amorphous HfO2 film surface with an areal OH density of 6.7/nm², reaction O-H* + InMe3 → O-InMe2* + CH4 (InMe3 = trimethylindium) at a full inhibitor layer of (dimethylamino)trimethylsilane (bound by SiMe3(NMe2) + H* → SiC3H9* + C2H7N; 2.5 per nm²), less one molecule per cell,, simulation cell cross-section 1.19 nm² by rev-vdW-DF2//r2SCAN+rVV10 (remark: not checked against measurements; one patch of a glass that a learned potential made) → transition-state energy (relative to the separated reactants) -0.11 eV, activation barrier (from the adsorbed state) 0.81 eV, shift of the transition-state energy by the inhibitor (inhibited less uninhibited surface, each at its best site) 0.45 eV, reaction energy (from the separated reactants to the adsorbed products) -0.86 eV, reaction energy (from the separated reactants to the separated products) -1.77 eV
Cu (111), bare, reaction HfI4 → HfI3* + I* at a full inhibitor layer of acetic acid (bound by AcOH → C2H3O2* + ½ H2; 6.7 per nm²), less one molecule per cell,, 1.48 nm² periodic slab, gas held at 10 Pa by transition-state theory on r2SCAN+rVV10 (remark: not checked against measurements; from a constrained structure, not a true saddle; the inhibitors move aside, over an unknown barrier; the top may be a constrained point on the way into the layer; with estimated vibrations) → log10 of the net rate per site in s⁻¹, ignoring competing reactions (150 °C) 0.1, log10 of the net rate per site in s⁻¹, ignoring competing reactions (250 °C) -0.1, log10 of the net rate per site in s⁻¹, ignoring competing reactions (350 °C) -0.3
bare TiN(100), reaction C4H7O* + H2O → butanal + OH* at a full inhibitor layer of butanal (bound by butanal → C4H7O* + ½ H2; 5.6 per nm²), 1.78 nm² cell, gas at 10 Pa by transition-state theory on rev-vdW-DF2//r2SCAN+rVV10 (remark: r2SCAN+rVV10 missed its lab check on layers' densities and losses; other bonds change too) → log10 of the reverse rate constant in s⁻¹ (250 °C) 7.3, Arrhenius activation energy of desorption of the gaseous product (250 °C) 0.94 eV, log10 of the rate constant of desorption of the gaseous product in s⁻¹ (250 °C) 11.0
Ru (10-10), bare, reaction MoCl5 → MoCl4* + Cl* at a full inhibitor layer of (dimethylamino)trimethylsilane (bound by SiMe3(NMe2) → SiC5H14N* + ½ H2; 2.2 per nm²), less one molecule per cell,, 0.92 nm² periodic slab, gas held at 10 Pa by transition-state theory on rev-vdW-DF2//r2SCAN+rVV10 (remark: not checked against measurements; its electronic state is in doubt; r2SCAN+rVV10's magnetism here may be an artefact; the product can fall back, so it assumes a further step that takes 1 s; with estimated vibrations) → log10 of the net rate per site in s⁻¹, ignoring competing reactions (250 °C) 1.0, log10 of the net rate per site in s⁻¹, ignoring competing reactions (400 °C) 0.9, log10 of the net rate per site in s⁻¹, ignoring competing reactions (550 °C) 0.8
amorphous SiO2 with 4.1 OH per nm², reaction O-[C3H9Si]* + Y(MeCp)3 → O-Y(MeCp)2* + [C3H9Si]MeCp (Y(MeCp)3 = tris(methylcyclopentadienyl)yttrium) at a full inhibitor layer of (dimethylamino)trimethylsilane (bound by SiMe3(NMe2) + H* → SiC3H9* + C2H7N; 2.8 per nm²), 1.45 nm² cell by optB88-vdW//r2SCAN+rVV10 (remark: not checked against measurements; a spectator ligand has slipped on or left its metal; one patch of a glass that a learned potential made; the slab has a lower form) → reaction energy (from the separated reactants to the adsorbed products) 1.97 eV
W (110), bare, reaction Hf(NMe2)4 → C8H23HfN4* + H* (by C-H scission; Hf(NMe2)4 = tetrakis(dimethylamido)hafnium) at a full inhibitor layer of acetone (bound by acetone → C3H5O* + ½ H2; 4.7 per nm²), less one molecule per cell,, simulation cell cross-section 1.48 nm² by r2SCAN+rVV10 → reacting C-H distance at the transition state 1.64 Å, reacting H-W distance at the transition state 1.82 Å, reacting C-W distance at the transition state 2.60 Å
amorphous Si3N4 film surface with NH2 and NH site densities of 4.3 and 4.3 nm⁻², respectively, reaction Ru(tmm)(CO)3 → Ru(tmm)(CO)2* + CO (Ru(tmm)(CO)3 = tricarbonyl(trimethylenemethane)ruthenium) at a full inhibitor layer of pinacolborane (bound by HBpin + H* → BC6H12O2* + H2; 1.7 per nm²), less one molecule per cell,, 1.16 nm² periodic slab, gas held at 10 Pa by transition-state theory on ωB97M-V//r2SCAN+rVV10 (remark: not checked against measurements; an unconfirmed saddle; its edge-sharing tetrahedra may be unusually reactive; one patch of a glass that a learned potential made; the slab has a lower form; with estimated vibrations) → log10 of the net rate per site in s⁻¹, ignoring competing reactions (150 °C) -10.6, log10 of the net rate per site in s⁻¹, ignoring competing reactions (250 °C) -8.6, log10 of the net rate per site in s⁻¹, ignoring competing reactions (350 °C) -7.2
hydroxylated wurtzite ZnO(0001), with 5.6 bridging OH per nm², tetrakis(dimethylamido)hafnium adsorbed on a full inhibitor layer of (dimethylamino)trimethylsilane (bound by SiMe3(NMe2) + H* → SiC3H9* + C2H7N; 2.8 per nm²), less one molecule per cell,, 1.44 nm² cell by HSE06-D3(BJ)//r2SCAN+rVV10 (remark: not checked against measurements; includes a rearrangement of the surface; the polar slab has an unscreened field) → molecular adsorption energy (negative if bound) -1.85 eV
amorphous MoO3 with 4.1 OH per nm² (a model of molybdenum's native oxide), reaction C6H6N* + H2 → aniline + H* at a full inhibitor layer of aniline (bound by aniline + OH* → C6H6N* + H2O; 2.7 per nm²), 1.46 nm² cell, gas at 10 Pa by transition-state theory on optB88-vdW//r2SCAN+rVV10 (remark: r2SCAN+rVV10 missed its lab check on layers' densities and losses; a structure isn't fully relaxed; one patch of a glass that a learned potential made) → Arrhenius activation energy of desorption of the gaseous product (250 °C) 0.84 eV, log10 of the rate constant of desorption of the gaseous product in s⁻¹ (250 °C) 10.4
Pt (111), bare, reaction Ru(tmm)(CO)3 → Ru(tmm)(CO)3* (between the inhibitors; Ru(tmm)(CO)3 = tricarbonyl(trimethylenemethane)ruthenium) at a full inhibitor layer of pyridine (bound by pyridine → C5H4N* + ½ H2; 4.2 per nm²), less one molecule per cell,, 1.67 nm² periodic slab, gas held at 10 Pa by transition-state theory on r2SCAN+rVV10 (remark: not checked against measurements; from a constrained structure, not a true saddle; the inhibitors move aside, over an unknown barrier; the top may be a constrained point on the way into the layer; with estimated vibrations) → log10 of the prefactor of the reaction from the adsorbed state in s⁻¹ (250 °C) 12.1, log10 of the rate constant of the reaction from the adsorbed state in s⁻¹ (250 °C) 6.3
bare β-Mo2N(001), reaction MoCl5 → MoCl4* + Cl*, 1.44 nm² periodic slab, gas held at 10 Pa by transition-state theory on rev-vdW-DF2//r2SCAN+rVV10 (remark: this method missed its lab check on sticking probabilities; its electronic state is in doubt; r2SCAN+rVV10's magnetism here may be an artefact; the slab has a lower form) → log10 of the net rate per site in s⁻¹, ignoring competing reactions (150 °C) 4.2, log10 of the net rate per site in s⁻¹, ignoring competing reactions (250 °C) 4.1, log10 of the net rate per site in s⁻¹, ignoring competing reactions (350 °C) 3.8, log10 of the net rate per site in s⁻¹, ignoring competing reactions (450 °C) 3.4
Mo (110), bare, reaction MoF6 → MoF4* + F* + F* at a full inhibitor layer of pyridine (bound by pyridine → C5H4N* + ½ H2; 4.6 per nm²), 1.54 nm² periodic slab, gas held at 10 Pa by transition-state theory on r2SCAN+rVV10 (remark: not checked against measurements; each molecule is taken to wait as the bound ion; from a constrained structure, not a true saddle; the inhibitors move aside, over an unknown barrier; the top may be a constrained point on the way into the layer; with estimated vibrations) → log10 of the reverse rate constant in s⁻¹ (400 °C) 4.4
wurtzite CoO(0001) with 5.7 bridging OH per nm² (a model of cobalt's native oxide), reaction O-H* + MoO2Cl2 → O-MoO2Cl* + HCl at a full inhibitor layer of 3-hexyne (bound by hexyne + H* → C6H11*; 2.8 per nm²), 1.40 nm² cell, gas at 10 Pa by transition-state theory on r2SCAN+rVV10 (remark: not checked against measurements; a higher saddle may lie on the way; an unconfirmed saddle; with estimated vibrations) → Arrhenius activation energy of the reaction from the adsorbed state (400 °C) 1.13 eV, log10 of the prefactor of the reaction from the adsorbed state in s⁻¹ (400 °C) 12.0, log10 of the rate constant of the reaction from the adsorbed state in s⁻¹ (400 °C) 3.5, log10 of the reaction probability per collision (400 °C) -10.3